* amorphous SiO<sub>2</sub> film surface with an areal OH density of 4.1/nm², reaction O-H* + HfCpCl3 → O-Hf(C5H5)Cl2* + HCl (HfCpCl3 = trichloro(cyclopentadienyl)hafnium) at a full inhibitor layer of bis(dimethylamino)dimethylsilane (bound by SiMe2(NMe2)2 + H* → SiC4H12N* + C2H7N; 2.1 per nm²), surface cell area 1.45 nm², p = 10 Pa: transition-state theory on rev-vdW-DF2//r²SCAN+rVV10 (remark: not checked against measurements; one patch of a glass that a learned potential made; the slab has a lower form; with estimated vibrations) Arrhenius E<sub>a</sub> of the reaction from the adsorbed state at 250 °C 1.09 eV, log10[k(250 °C)/s⁻¹] for the adsorbed precursor state reacting 0.8, log10 k<sub>r</sub> (reverse reaction, k<sub>r</sub> in s⁻¹) at 250 °C 11.0, base-10 logarithm of the reactive sticking coefficient, 250 °C -11.2